Computed values

- CsCuMo3O10 (#62): r2SCAN+U net magnetic moment 0.00 μB per atom
- O9Rb2Si4 (#157): r2SCAN+rVV10 net magnetic moment 0.00 μB per atom
- MnRh2SbZn (#139): r2SCAN net magnetic moment 0.00 μB per atom
- α-eucryptite (AlLiO4Si) (#146): r2SCAN net magnetic moment 0.00 μB per atom
- CaCd15Ge15SiAs32 (P1): HSEsol net magnetic moment 0.00 μB per atom
- MgN4Ta2Zr (#164): r2SCAN net magnetic moment 0.00 μB per atom
- ErS3TlZn (#160): r2SCAN+rVV10 (remark: 4f moments left out) net magnetic moment 0.00 μB per atom
- GeHg2P4Si (#82): r2SCAN+rVV10 net magnetic moment 0.00 μB per atom
- Mg2Pt3O6(OH)4 (R-3): r2SCAN net magnetic moment 0.00 μB per atom
- Rb2MgSiS4 (I-42m): r2SCAN+rVV10 net magnetic moment 0.00 μB per atom
- Ca7Cu16O32Zn (#81): r2SCAN+U net magnetic moment 0.00 μB per atom
- InAl3N4 (I-42m): r2SCAN net magnetic moment 0.00 μB per atom
- N16NaSi8W4 (#187): r2SCAN net magnetic moment 0.00 μB per atom
- TiW3 (#71): r2SCAN net magnetic moment 0.00 μB per atom
- kesterite Cu2ZnSnSe4 (I-4): r2SCAN net magnetic moment 0.00 μB per atom
- O6Si2W (#15): r2SCAN+U net magnetic moment 0.00 μB per atom
- H2O4SiSr (#19): r2SCAN net magnetic moment 0.00 μB per atom
- Ge3ScY (#194): r2SCAN (remark: the magnetic order is undecided) net magnetic moment 0.09 μB per atom
- Au3Be4Pd2Rh (#38): SCAN net magnetic moment 0.00 μB per atom
- GaH2TcTh (#194): r2SCAN net magnetic moment 0.00 μB per atom
- Co3Li5Ni2O10 (#2): r2SCAN (remark: the magnetic order is undecided) net magnetic moment 0.00 μB per atom
- Pt2CuZn (P4/mmm): r2SCAN net magnetic moment 0.00 μB per atom
- Sr2Be2O3Te (R32): HSE06 net magnetic moment 0.00 μB per atom
- Ti7WRu6 (R-3): r2SCAN net magnetic moment 0.00 μB per atom